{"formula": "InZr₃", "sg": "No. 223", "xc": "PET-OMAD-S (machine-learned potential)", "longitudinal sound speed in the polycrystalline material [km s⁻¹]": 4.276, "polycrystalline transverse sound velocity [km s⁻¹]": 2.054, "θ_D from elastic constants [K]": 246.7}
{"formula": "InN", "sg": "No. 136", "xc": "r²SCAN", "onset of the high-absorption region (α ≥ 10/μm) [eV]": 1.996, "reflectance (589 nm) [%]": 19.71, "n at 589 nm": 2.480, "optical constant k at λ = 589 nm": 0.494, "n at 193 nm": 1.940, "optical constant k at λ = 193 nm": 0.994, "measured": "InN (wurtzite, P63mc): refractive index = 2.78 (at 258.3 nm)"}
{"formula": "SnMoO4", "sg": "I41md", "xc": "r²SCAN", "magnetic moment [Bohr magnetons per atom]": 0.33}
{"formula": "NiPd₄Fe₃", "sg": "No. 139", "xc": "PBEsol", "atomic volume [Å³/atom]": 13.0}
{"formula": "K6OSe2", "sg": "P-3m1", "xc": "HSE06+BSE", "median optical transition energy [eV]": 5.113}
{"formula": "TiPt2Se3S3", "sg": "R-3", "case": "2 + 2 superlattice", "xc": "r2SCAN+D3(BJ)", "harmonic average of the effective mass of holes over crystal directions [m_0]": 1.324}
{"formula": "Cr₅Ge", "sg": "No. 65", "xc": "TPSS", "remark": "doubtful: it includes the strain energy of another functional's geometry", "ΔH_f [eV/atom]": -0.04}
{"formula": "CuPtIr", "sg": "No. 12", "xc": "MACE-MPA-0 (machine-learned potential)", "Hill shear modulus [GPa]": 91.77, "Young's modulus (Voigt–Reuss–Hill average) [GPa]": 243.6, "frequency of the highest optical mode at Γ in the computed cell [cm^-1]": 205.2, "Poisson's ratio ν_H in the Hill approximation": 0.327, "longitudinal sound speed in the polycrystalline material [km s⁻¹]": 4.498, "polycrystalline transverse sound velocity [km s⁻¹]": 2.280}
{"formula": "NaAgCdSeS", "sg": "P3m1", "case": "3 + 3 superlattice", "xc": "PET-OMAD-S (machine-learned potential)", "ΔH_f [eV/atom]": -0.58}
{"formula": "SiGe", "sg": "No. 4", "case": "SL with (m, n) = (2, 2)", "xc": "PBEsol", "median optical transition energy [eV]": 2.323}
{"formula": "Al₂InNAs₂", "sg": "No. 156", "xc": "HSE06", "calculated bandgap [eV]": 0.00}
{"formula": "NiO₂", "case": "two-dimensional structure", "xc": "rVV10", "ΔH_f [eV/atom]": -0.81}
{"formula": "PtNiSi", "sg": "No. 129", "xc": "PET-OMat-S (machine-learned potential)", "atomic volume [Å³/atom]": 12.9}
{"formula": "ScCo2AlGa", "sg": "Cmmm", "case": "1 + 1 superlattice", "xc": "LDA", "remark": "doubtful: it includes the strain energy of another functional's geometry", "ΔH_f [eV/atom]": -0.34}
{"formula": "TaAs₂", "sg": "No. 12", "xc": "LAK", "atomic volume [Å³/atom]": 18.6}
{"formula": "NiCo₄Ir", "sg": "No. 5", "xc": "PBEsol", "atomic volume [Å³/atom]": 11.1}
{"formula": "BiMg₂Ba₂SbH₂", "sg": "No. 11", "case": "SL with (m, n) = (2, 2)", "xc": "PET-OMat-S (machine-learned potential)", "atomic volume [Å³/atom]": 26.5}
{"formula": "GaAlAu₄Mg₂", "sg": "No. 164", "case": "SL with (m, n) = (1, 1)", "xc": "r²SCAN", "mass per unit volume [g/cc]": 10.80, "average nearest-neighbor distance ⟨d_NN⟩ [Å]": 2.698, "cell length a [Å]": 4.371, "unit-cell edge length c [Å]": 8.669, "average bond length from Ga to its 6 closest atoms [Å]": 2.646, "average bond length from Al to its 6 closest atoms [Å]": 2.632}
{"formula": "BaPdAgBiSb", "sg": "Pma2", "case": "2 + 2 superlattice", "xc": "vdW-DF-cx", "remark": "doubtful: it includes the strain energy of another functional's geometry", "ΔH_f [eV/atom]": -0.63}
{"formula": "HgCdSe₂", "sg": "No. 115", "case": "SL with (m, n) = (2, 2)", "xc": "PBEsol", "bulk modulus [GPa]": 52}
{"formula": "AlZnY₂", "sg": "No. 123", "xc": "PET-OMAD-S (machine-learned potential)", "Hill shear modulus [GPa]": 34.50, "Young's modulus (Voigt–Reuss–Hill average) [GPa]": 86.85, "elastic tensor component C11 [GPa]": 83.77, "elastic tensor component C12 [GPa]": 45.69, "elastic tensor component C13 [GPa]": 49.64, "elastic tensor component C33 [GPa]": 82.64}
{"formula": "NbTaSc₂N₄", "sg": "No. 160", "case": "SL with (m, n) = (1, 1)", "xc": "r²SCAN", "mass per unit volume [g/cc]": 7.974, "average nearest-neighbor distance ⟨d_NN⟩ [Å]": 2.192, "cell length a [Å]": 3.052, "unit-cell edge length c [Å]": 32.51, "average bond length from Nb to its 6 closest atoms [Å]": 2.223, "average bond length from Ta to its 6 closest atoms [Å]": 2.218}
{"formula": "Zr3Ti3CN2", "sg": "P-31m", "case": "2 + 2 superlattice", "xc": "HISS", "remark": "doubtful: the cells may be in different spin or electronic states, so their differences needn't come from the stated change", "average DOS within approximately ±0.4 eV of the Fermi level [states/eV per atom]": 0.488, "spin polarization near the Fermi level [%]": 6.16, "maximum site-projected spin moment [μB]": 0.044}
{"formula": "ZnIr₂Y₂", "sg": "No. 71", "xc": "LDA", "average DOS within approximately ±0.4 eV of the Fermi level [states/eV per atom]": 0.526}
{"formula": "BiAg₂Sb", "sg": "No. 51", "case": "SL with (m, n) = (1, 1)", "xc": "BLYP", "average DOS within approximately ±0.4 eV of the Fermi level [states/eV per atom]": 0.487}
{"formula": "Mo₃Cr₃Si₂", "sg": "No. 148", "case": "SL with (m, n) = (2, 2)", "xc": "PBEsol", "atomic volume [Å³/atom]": 12.8}
{"formula": "Ga₂Zr₆CN", "sg": "No. 38", "case": "SL with (m, n) = (2, 2)", "xc": "PBEsol", "average DOS within approximately ±0.4 eV of the Fermi level [states/eV per atom]": 0.643}
{"formula": "CuAuS2F2", "sg": "P2/c", "case": "2 + 2 superlattice", "xc": "rVV10", "atomic volume [Å³/atom]": 17.1}
{"formula": "AuHgCuLa", "sg": "No. 12", "case": "SL with (m, n) = (2, 2)", "xc": "vdW-DF-C09", "average DOS within approximately ±0.4 eV of the Fermi level [states/eV per atom]": 0.582}
{"formula": "chalcopyrite AlCuTe₂", "xc": "PET-MAD-S 1.6 (machine-learned potential)", "ΔH_f [eV/atom]": -0.43}
{"formula": "Cu₄Mg₂CaSr", "sg": "No. 123", "case": "SL with (m, n) = (2, 2)", "xc": "PBEsol", "ΔH_f [eV/atom]": 0.02}
{"formula": "SnZrO₄", "sg": "No. 115", "case": "SL with (m, n) = (1, 1)", "xc": "BEEF-vdW", "atomic volume [Å³/atom]": 12.0}